DFT results

Task: estimate the r²SCAN result for AlB2-type HfB2 (P6/mmm) (+1.5% uniaxial strain along [11-20]) (remark: without LO-TO splitting).
Answer: top zone-centre optical mode 808 cm^-1

Q: What does GGA-PBEsol give for cubic RbCs2As (Fm-3m, cubic) (remark: without LO-TO splitting)?
A: The top zone-centre optical mode is 84 cm^-1.

Task: estimate the GGA-PBEsol result for tetragonal Sr2NbO4 (I4/mmm, tetragonal) (uniaxially strained by +2% along [110]) (remark: without LO-TO splitting).
Answer: top zone-centre optical mode 621 cm^-1

Q: What does HSE give for MnCo2Sn (Fm-3m) (-1.5% uniaxial strain along [110]) (remark: doubtful; without LO-TO splitting)?
A: The top zone-centre optical mode is 236 cm^-1.